Simulation summary

revTPSS predicts that WReO6 (Cmmm) has a near-Fermi-level density of states (DOS, window half-width ≈ 0.4 eV) of 0.211 states/eV per atom. DFT-PBEsol gives a neutral Mn vacancy defect (next to 4 Mn and 4 Si) in Heusler-type Mn3Si (32-atom cell) (remark: doubtful) a near-Fermi-level density of states (DOS, window half-width ≈ 0.4 eV) of 0.854 states/eV per atom, a near-EF spin polarization of 73.72 %, a total magnetic moment per cell of 7.161 Bohr magnetons and a highest spin moment of any atom of 2.290 Bohr magnetons.